{"compound": "solid In3(C2H6Sb)3(Me)6 (C2H6Sb has SMILES [CH3][Sb-][CH3])", "system": "molecular crystal, space group P21/c, Z = 4 in the primitive cell", "method": "r2SCAN+rVV10//rev-vdW-DF2", "remark": "the same calculation in rev-vdW-DF2 missed its lab check on differences between like compounds; melting and decomposition are ignored; a very soft mode may overstate the entropy and pressure", "log10 of the vapor pressure in Pa at 25 °C": -5.0, "log10 of the vapor pressure in Pa at 50 °C": -2.8, "log10 of the vapor pressure in Pa at 100 °C": 0.7, "log10 of the vapor pressure in Pa at 150 °C": 3.3, "temperature for a sublimation pressure of 1 Torr [K]": 399}
{"compound": "C-type yttria", "system": "substitutional C impurity at the O site", "method": "r2SCAN with HSE06 band edges", "remark": "a charge may not be stable; the host's gap may be too narrow", "(2+/3+) thermodynamic transition level above the valence band edge [eV]": 2.42, "(2+/3+) thermodynamic transition level below the conduction band edge [eV]": 3.23}